* monoclinic Ag4Cu (C2/m), neutral silver vacancy (VAg), 30-site supercell, μ_Cu at the Cu-rich limit: DFT (PBEsol) (remark: doubtful: it relaxed to a cell whose proportions differ from the given one's by over 8%) formation enthalpy 1.10 eV
* InAlSe2 (P-1), (100) surface, 14.8 Å film: DFT (PBEsol) γ_surf 0.48 J m-2
* rhombohedral CoPdSi4 (R-3m), neutral cobalt vacancy (VCo), 24 atoms per supercell, pure elements as reference: SevenNet-l3i5 (machine-learned potential) formation enthalpy 2.07 eV
* triclinic AgBSe2 (P1), selenium-site antimony (SbSe) (site 2 of 4), substitution level 1/16: evGW@r²SCAN computed widest DOS gap near the Fermi level EF 1.127 eV, computed occupied-unoccupied gap 1.127 eV
* Nb13Au3 (Pmmm), neutral Au-on-Nb antisite (site 3 of 6), 32-atom cell: hybrid DFT (HSE06) density of states N(E) averaged over approximately EF ± 0.4 eV 0.776 states/eV per atom
* HfNi3Ge2 (P63/mmc), (10-10) surface, 3.5 Å film: GAM work function φ 4.32 eV
* cubic TiMo6Al (Pm-3), aluminum-site zinc (ZnAl), substitution level 1/4: DFT (PBEsol) density of states N(E) averaged over approximately EF ± 0.4 eV 0.639 states/eV per atom
* tetragonal CaCuO2 (P4/mmm): PET-OMAD-S (machine-learned potential) elastic stiffness constant C44 34.64 GPa, Poisson's ratio from the Hill-averaged bulk and shear moduli 0.288, longitudinal wave velocity of the polycrystalline aggregate 6.639 km/s, speed of sound (shear waves, polycrystal) 3.625 km/s, elastic Debye temperature θD 533.5 K
* cubic perovskite BaRuO3 (Pm-3m): DFT (r2SCAN) computed bandgap energy 0.00 eV
* Pt4GaSn (P4/mmm), (101) surface, 3.4 Å film: MACE-MPA-0 (machine-learned potential) γ_surf 1.18 J m-2
* MgLaPdSi2 (I-4m2), As substituting for Si, 1 in 10: DFT (PBEsol) density of states N(E) averaged over approximately EF ± 0.4 eV 0.260 states/eV per atom
* Zr4GeC2As (P-6m2): r²SCAN+D3(BJ) density of states N(E) averaged over approximately EF ± 0.2 eV 0.349 states/eV per atom
* monoclinic BaTiS4(001) surface (C2/c), 11.1 Å thick: HISS CBM depth below vacuum 3.49 eV
* tetragonal Cs4RhO4(100) surface (I4/m), 8.6 Å thick: r²SCAN+D3(BJ) (remark: not the ground state) γ_surf 0.48 J m-2
* monoclinic VCr2Co3Rh2 (C2/m): SevenNet-0 (machine-learned potential) speed of sound (shear waves, polycrystal) 2.328 km/s, elastic Debye temperature θD 341.1 K
* tetragonal TiNi4P2 (P4_2/mnm), phosphorus-site arsenic (AsP), substitution level 1/8: hybrid DFT (HSE06) density of states N(E) averaged over approximately EF ± 0.4 eV 0.529 states/eV per atom
* tetragonal Sc4AgCu (P4/mmm): hybrid DFT (HSE06) (remark: doubtful: it includes the strain energy of another functional's geometry) formation energy from the elements -0.16 eV per atom
* CrAl3, (0001) film, thickness of about 9 Å, with substitution of the outermost Al by In: DFT-LDA magnetic moment per atom 0.30 μ_B/atom
* FePt5 (P-62m), (10-10) surface, 12.4 Å film: hybrid DFT (HSE06) work function φ 5.11 eV
* orthorhombic Ta5Ti3C8 (C222), neutral carbon vacancy (VC) (site 3 of 3), 32-site supercell: hybrid DFT (HSE06) density of states N(E) averaged over approximately EF ± 0.4 eV 0.239 states/eV per atom
* tetragonal BaMg4Ge3 (P4/mmm), neutral magnesium vacancy (VMg), 32-site supercell: r²SCAN+SOC density of states N(E) averaged over approximately EF ± 0.4 eV 0.216 states/eV per atom
* monoclinic Cu5AgO2 (Cm): DFT (PBEsol) isotropic shear modulus μ (Hill approximation) 24.79 GPa, polycrystalline Young's modulus (Hill) 69.73 GPa, frequency of the highest optical mode at Γ in the computed cell 561.5 cm-1, Poisson's ratio from the Hill-averaged bulk and shear moduli 0.407, longitudinal wave velocity of the polycrystalline aggregate 4.390 km/s, speed of sound (shear waves, polycrystal) 1.741 km/s
* rhombohedral KB2SbO6 (R-3), antimony-site titanium (TiSb), substitution level 1/4: r²SCAN+D3(BJ)-ATM ΔE_sub -2.71 eV
* tetragonal YZrBi(100) surface (P4/nmm), 6.5 Å thick: DFT (r2SCAN) density of states N(E) averaged over approximately EF ± 0.2 eV 0.932 states/eV per atom